Calculated properties

Formula	Symmetry	Case	Method	Remark	Surface energy σ [J m-2]
Ba8Ag7CuTe8F8(1 0 2) surface	I-4m2	-	r2SCAN+rVV10	-	0.52
AgCuCdSiTe4(0 0 1) surface	I-4	-	r2SCAN+rVV10	-	0.53
Mg8Hg3BeS12	P1	(001) surface	DFT (r2SCAN)	-	0.50
Cs3SbI(1 1 3) surface	C2/m	-	r2SCAN+rVV10	-	0.20
Ta3Mo(0 1 1) surface	Immm	-	DFT (r2SCAN)	-	2.99
SrPd3In2	P6/mmm	(10-10) surface	DFT (r2SCAN)	-	1.06
Sm2PbO(0 0 1) surface	P4/nmm	-	DFT (r2SCAN)	-	0.54
Ca3CuAg	P21/m	(100) surface	r2SCAN+rVV10	-	0.69
LaIn15Sb16	Cm	(021) surface	r2SCAN+rVV10	-	0.50
C6ON4(1 1 1) surface	P21/c	-	r2SCAN+rVV10	-	0.16
Y7Pd8AuBi8(2 1 0) surface	F-43m	-	DFT (r2SCAN)	perhaps lowered by a distortion	1.01
Cu2Ga2SeS3	C2	(101) surface	r2SCAN+rVV10	-	0.72
Y4Al4O11	P1	(112) surface	DFT (r2SCAN)	-	1.56
Fe2AlB2(1 0 1) surface	Cmmm	-	DFT (r2SCAN)	-	2.30
AuGeTe(2 1 0) surface	P213	-	r2SCAN+rVV10	-	0.63
Fe8AuSe15(0 1 1) surface	P1	-	DFT (r2SCAN)	-	0.32
Ti4AlGe7(1 1 6) surface	I-4m2	-	DFT (r2SCAN)	-	1.29
CuGeAsS(0 2 1) surface	Cc	-	DFT (r2SCAN)	may be polar	0.55
NbZnAl2(1 1 1) surface	P4/mmm	-	r2SCAN+rVV10	-	1.47
stannite-type Cu2CdSnTe4(0 0 1) surface	-	-	DFT (r2SCAN)	may be polar	0.77
Mo2RuB2	Pnnm	(010) surface	DFT (r2SCAN)	-	2.88
Ca4PtCu3(0 0 1) surface	Pmm2	another termination	DFT (r2SCAN)	-	0.59
Zr3SnO8(1 -1 2) surface	P-1	-	DFT (r2SCAN)	-	1.24
CsTmZnTe3(0 1 1) surface	Cmcm	-	r2SCAN+rVV10	-	0.41
TaMn3Pt12(1 1 4) surface	P4/mmm	-	DFT (r2SCAN)	-	1.88
SrCa2Ti2O7(0 0 1) surface	I4/mmm	-	DFT (r2SCAN)	-	1.10
Y4CuTe3(2 0 1) surface	Cmmm	-	r2SCAN+rVV10	-	0.68
Th5NiBi3(10-10) surface	P63/mcm	NM calculation	DFT (r2SCAN)	-	0.83
Fe2GeO5(0 0 1) surface	P-1	-	DFT (r2SCAN)	-	0.80
Zr3Cd3O	Fd-3m	(110) surface	DFT (r2SCAN)	-	1.32
In6Sn7(0001) surface	R-3m	-	RPBE	-	0.20
Ni7SnTa16O48(0 0 1) surface	P-1	-	r2SCAN+U	-	1.08